DFT results

| crystal | system | functional | Bader charge of the reacting W atom at the transition state [e] | Bader charge of the reacting C atom at the transition state [e] | Bader charge of the reacting H atom at the transition state [e] |
|---|---|---|---|---|---|
| clean W(110) surface | reaction Hf(NMe2)4 → C8H23HfN4* + H* (by C-H scission; Hf(NMe2)4 = tetrakis(dimethylamido)hafnium) at a full inhibitor layer of acetylacetone (enol) (bound by Hacac → C5H7O2* + ½ H2; 2.7 per nm²), less one molecule per cell,, 1.48 nm² cell | r2SCAN+rVV10 | 0.23 | 0.32 | -0.24 |